formula & system & theory & shortest adsorbate–surface S–Ir distance [Å] \\
\hline
atomic S adsorbed on Ir(111), with a quarter layer of O in fcc hollows (2×2) & coverage 0.98 per nm² & vdW-DF2 & 2.35 \\